- CoCsBr₃ (space group P6₃/mmc, no. 194): r2SCAN maximum site-projected spin moment 2.585 μ_B